When Y2CrFe (R3m) is calculated with r2SCAN, the density of states N(E) averaged over approximately EF ± 0.4 eV is 1.045 states/eV per atom.
When the Pb_Ga defect (site 2 of 3) in Y2PdAu3Ga4 (C222) (1 out of 12) is calculated with r2SCAN, the density of states N(E) averaged over approximately EF ± 0.4 eV is 0.447 states/eV per atom.
We ran PET-OMat-S (machine-learned potential) on BeTlCl3 (C2/m) and found that its volume is 28 Å³ per atom.
When K3Ta2FeO9 (P-3m1) is calculated with PBEsol, the density of states N(E) averaged over approximately EF ± 0.4 eV is 0.228 states/eV per atom, the spin polarisation in the vicinity of the Fermi level is -51.71 % and the largest single-site spin moment (m_max) is 2.088 μ_B.
When As substituting for S in SiSSe (C2/m) (25% As) is calculated with r2SCAN+rVV10, the net μ_spin per cell is 1 μ_B and the largest single-site spin moment (m_max) is 0.356 μ_B.
We ran PBEsol on TaIr (100) (I4_1/amd) (t_film = 9.7 Å) and found that its vacuum work function is 4.6 eV.
When a 2D sheet of MoTe2 (molybdenum ditelluride) (P-6m2) (N = 2 layers) is calculated with r2SCAN+rVV10, the cleaving energy is 0.4 J/m2.
When Nb2CuC (P6_3/mmc) is calculated with PET-OMat-S (machine-learned potential), the GH is 63.07 GPa, the E_Hill is 167.2 GPa, the single-crystal elastic constant C11 is 260.7 GPa, the single-crystal elastic constant C12 is 108.5 GPa, the single-crystal elastic constant C13 is 117.2 GPa and the single-crystal elastic constant C33 is 233.2 GPa.